Calculated properties

Compound; System; Functional; Remark; Result
InGaZnO4 with an amorphous structure; "O atom (bonded to 1 In, 2 Ga and 1 Zn; 2.73 Å from the defect) at an O vacancy holding two H (charge 0; as two H on metals; the missing O was bonded to 2 In, 1 Ga and 1 Zn; nearest metals In at 2.1 Å, Zn at 2.2 Å, Ga at 2.3 Å, In at 2.6 Å and Zn at 3.0 Å)"; r²SCAN; "not checked against measurements; a learned potential made the glass; with the core hole its sign may differ"; "initial-state chemical shift of the O 1s binding energy from its mean in the defect-free film 0.08 eV; initial-state O 1s core-level shift (CLS) from the same atom's binding energy in the pristine structure 0.18 eV"
amorphous In-Ga-O with In:Ga = 3:1; "O atom (neighbours In at 2.17 Å (which has 4 O), In at 2.20 Å (6 O), In at 2.21 Å (5 O), In at 2.42 Å (5 O); 2.63 Å from the defect) at an O vacancy (charge 0; the missing O was bonded to 3 In; nearest metals In at 1.8 Å, In at 2.2 Å, In at 2.3 Å, In at 2.8 Å and Ga at 3.8 Å)"; r²SCAN; "not checked against measurements; a learned potential made the glass; with the core hole its sign may differ"; "initial-state chemical shift of the O 1s binding energy from its mean in the defect-free film 0.43 eV; initial-state O 1s core-level shift (CLS) from the same atom's binding energy in the pristine structure 0.34 eV"
amorphous Ga-Zn-O with Ga:Zn = 1:1; "O atom (bonded to 3 Ga; 2.93 Å from the defect) at an O vacancy (charge +2; the missing O was bonded to 1 Ga and 3 Zn; nearest metals Ga at 2.1 Å, Zn at 2.2 Å, Zn at 2.2 Å, Zn at 2.2 Å and Ga at 3.0 Å)"; r²SCAN; "not checked against measurements; a learned potential made the glass; includes a lasting rearrangement of the glass; without the cell's charged background, about 0.2 eV higher per unit of positive charge; with the core hole its sign may differ"; "initial-state chemical shift of the O 1s binding energy from its mean in the defect-free film 0.55 eV; initial-state O 1s core-level shift (CLS) from the same atom's binding energy in the pristine structure 0.21 eV"
non-crystalline In–Ga–Zn oxide with [In]:[Ga]:[Zn] = 1:3:2; "O atom (bonded to 3 Ga; 2.80 Å from the defect) at an O vacancy (charge 0; the missing O was bonded to 1 In and 3 Ga; nearest metals Ga at 1.4 Å, Ga at 1.5 Å, Ga at 2.4 Å, In at 2.4 Å and Ga at 3.2 Å)"; r²SCAN; "not checked against measurements; a learned potential made the glass; with the core hole its sign may differ"; "initial-state chemical shift of the O 1s binding energy from its mean in the defect-free film 0.64 eV; initial-state O 1s core-level shift (CLS) from the same atom's binding energy in the pristine structure -0.15 eV"
non-crystalline In–Ga–Zn oxide with [In]:[Ga]:[Zn] = 1:1:4; "O atom (bonded to 2 Ga and 1 Zn; to 2 Ga and 2 Zn without the defect; 3.86 Å from the defect) at an O vacancy holding one H (charge +1; as H on metal; the missing O was bonded to 1 In and 2 Zn; nearest metals Zn at 1.8 Å, In at 2.0 Å, Zn at 3.0 Å, Zn at 3.1 Å and Ga at 3.1 Å)"; r²SCAN; "not checked against measurements; a learned potential made the glass; without the cell's charged background, about 0.2 eV higher per unit of positive charge; with the core hole its sign may differ"; "initial-state chemical shift of the O 1s binding energy from its mean in the defect-free film 0.42 eV; initial-state O 1s core-level shift (CLS) from the same atom's binding energy in the pristine structure -0.28 eV"
non-crystalline In–Ga–Zn oxide with [In]:[Ga]:[Zn] = 1:1:2; "O atom (bonded to 2 In and 1 Zn; 3.98 Å from the defect) at interstitial H (charge -1; as H on metal; nearest metals Zn at 1.8 Å, In at 1.9 Å, Zn at 2.9 Å, Ga at 3.0 Å and Zn at 3.2 Å)"; r²SCAN; "not checked against measurements; a learned potential made the glass; usually not the lowest form at this charge; without the cell's charged background, about 0.2 eV higher per unit of positive charge; with the core hole its sign may differ"; "initial-state chemical shift of the O 1s binding energy from its mean in the defect-free film -0.14 eV; initial-state O 1s core-level shift (CLS) from the same atom's binding energy in the pristine structure -0.13 eV"
non-crystalline In–Ga–Zn oxide with [In]:[Ga]:[Zn] = 5:1:3; "O atom (neighbours In at 2.13 Å (which has 5 O), In at 2.14 Å (5 O), In at 2.21 Å (6 O), In at 2.24 Å (6 O); 3.0 Å from the defect) at interstitial H (charge -1; as H on metal; nearest metals In at 2.0 Å, In at 2.0 Å, Zn at 2.4 Å, Zn at 2.8 Å and In at 3.6 Å)"; r²SCAN; "not checked against measurements; a learned potential made the glass; usually not the lowest form at this charge; without the cell's charged background, about 0.2 eV higher per unit of positive charge; with the core hole its sign may differ"; "initial-state chemical shift of the O 1s binding energy from its mean in the defect-free film 0.15 eV; initial-state O 1s core-level shift (CLS) from the same atom's binding energy in the pristine structure 0.34 eV"
amorphous In-Ga-Zn oxide (In:Ga:Zn = 2:3:1); "O atom (of a hydroxyl; neighbours Ga at 1.93 Å (which has 4 O), In at 2.17 Å (6 O); H at 0.986 Å; 0.99 Å from the defect) at interstitial H (charge -1; as a hydroxyl; nearest metals Ga at 2.4 Å, In at 2.6 Å, Ga at 2.6 Å, In at 3.0 Å and Zn at 3.1 Å)"; r²SCAN; "not checked against measurements; a learned potential made the glass; metals trap two of the electrons, and in HSE06 such forms are almost never as stable as charge +1; without the cell's charged background, about 0.2 eV higher per unit of positive charge; with the core hole its sign may differ"; "initial-state chemical shift of the O 1s binding energy from its mean in the defect-free film 0.10 eV; initial-state O 1s core-level shift (CLS) from the same atom's binding energy in the pristine structure 1.20 eV"
non-crystalline In–Ga–Zn oxide with [In]:[Ga]:[Zn] = 2:1:1; "O atom (bonded to 4 In; 3.60 Å from the defect) at interstitial H (charge +1; as a hydroxyl; nearest metals Zn at 2.5 Å, In at 2.7 Å, In at 2.8 Å, In at 3.2 Å and In at 3.2 Å)"; r²SCAN; "not checked against measurements; a learned potential made the glass; without the cell's charged background, about 0.2 eV higher per unit of positive charge; with the core hole its sign may differ"; "initial-state chemical shift of the O 1s binding energy from its mean in the defect-free film 0.66 eV; initial-state O 1s core-level shift (CLS) from the same atom's binding energy in the pristine structure -0.09 eV"
non-crystalline In–Ga–Zn oxide with [In]:[Ga]:[Zn] = 4:2:3; "O atom (bonded to 3 In and 1 Zn; 3.54 Å from the defect) at interstitial H (charge +1; as a hydroxyl; nearest metals Zn at 2.2 Å, Zn at 2.6 Å, In at 2.6 Å, In at 2.7 Å and In at 2.8 Å)"; r²SCAN; "not checked against measurements; a learned potential made the glass; without the cell's charged background, about 0.2 eV higher per unit of positive charge; with the core hole its sign may differ"; "initial-state chemical shift of the O 1s binding energy from its mean in the defect-free film 0.36 eV; initial-state O 1s core-level shift (CLS) from the same atom's binding energy in the pristine structure 0.21 eV"
non-crystalline In–Ga–Zn oxide with [In]:[Ga]:[Zn] = 3:1:2; "O atom (bonded to 4 In; 3.83 Å from the defect) at interstitial H (charge -1; as H on metal; nearest metals In at 1.7 Å, Ga at 2.9 Å, In at 3.0 Å, In at 3.4 Å and In at 3.4 Å)"; r²SCAN; "not checked against measurements; a learned potential made the glass; usually not the lowest form at this charge; without the cell's charged background, about 0.2 eV higher per unit of positive charge; with the core hole its sign may differ"; "initial-state chemical shift of the O 1s binding energy from its mean in the defect-free film 0.39 eV; initial-state O 1s core-level shift (CLS) from the same atom's binding energy in the pristine structure 0.08 eV"
In2O3 with an amorphous structure; O atom (neighbours In at 2.06 Å (which has 6 O), In at 2.06 Å (6 O), In at 2.10 Å (6 O)), sample 3, generated by quenching, no defect introduced; r²SCAN; "not checked against measurements; a learned potential made the glass"; initial-state chemical shift of the O 1s binding energy from its mean in the defect-free film -0.60 eV
amorphous Ga-Zn oxide (Ga:Zn = 1:5); "O atom (bonded to 1 Ga and 2 Zn; 3.67 Å from the defect) at an O vacancy (charge +2; the missing O was bonded to 1 Ga and 3 Zn; nearest metals Zn at 2.3 Å, Zn at 2.4 Å, Ga at 2.7 Å, Zn at 2.7 Å and Zn at 3.2 Å)"; r²SCAN; "not checked against measurements; a learned potential made the glass; without the cell's charged background, about 0.2 eV higher per unit of positive charge; with the core hole its sign may differ"; "initial-state chemical shift of the O 1s binding energy from its mean in the defect-free film -0.09 eV; initial-state O 1s core-level shift (CLS) from the same atom's binding energy in the pristine structure 0.03 eV"
non-crystalline In–Ga–Zn oxide with [In]:[Ga]:[Zn] = 3:1:1; "O atom (bonded to 2 In and 2 Zn; 2.50 Å from the defect) at interstitial H (charge -1; as H on metal; nearest metals Zn at 1.6 Å, Zn at 1.7 Å, In at 2.6 Å, In at 2.7 Å and In at 3.5 Å)"; r²SCAN; "not checked against measurements; a learned potential made the glass; usually not the lowest form at this charge; includes a lasting rearrangement of the glass; without the cell's charged background, about 0.2 eV higher per unit of positive charge; with the core hole its sign may differ"; "initial-state chemical shift of the O 1s binding energy from its mean in the defect-free film -0.11 eV; initial-state O 1s core-level shift (CLS) from the same atom's binding energy in the pristine structure 0.14 eV"
amorphous In-Zn-O with In:Zn = 5:1; "O atom (bonded to 3 In and 1 Zn; 3.89 Å from the defect) at interstitial H (charge -1; as a hydroxyl; nearest metals In at 2.6 Å, In at 2.7 Å, In at 2.8 Å, In at 2.9 Å and In at 2.9 Å)"; r²SCAN; "not checked against measurements; a learned potential made the glass; it may ionize in a larger cell; metals trap two of the electrons, and in HSE06 such forms are almost never as stable as charge +1; includes a lasting rearrangement of the glass; without the cell's charged background, about 0.2 eV higher per unit of positive charge; with the core hole its sign may differ"; "initial-state chemical shift of the O 1s binding energy from its mean in the defect-free film 0.19 eV; initial-state O 1s core-level shift (CLS) from the same atom's binding energy in the pristine structure 0.05 eV"
non-crystalline In–Ga–Zn oxide with [In]:[Ga]:[Zn] = 2:2:1; "O atom (bonded to 2 In, 1 Ga and 1 Zn; 2.66 Å from the defect) at interstitial H (charge -1; as a hydroxyl; nearest metals Ga at 2.4 Å, Zn at 2.6 Å, Zn at 2.6 Å, In at 2.8 Å and Ga at 2.9 Å)"; r²SCAN; "not checked against measurements; a learned potential made the glass; it may ionize in a larger cell; metals trap two of the electrons, and in HSE06 such forms are almost never as stable as charge +1; without the cell's charged background, about 0.2 eV higher per unit of positive charge; with the core hole its sign may differ"; "initial-state chemical shift of the O 1s binding energy from its mean in the defect-free film -0.09 eV; initial-state O 1s core-level shift (CLS) from the same atom's binding energy in the pristine structure -0.34 eV"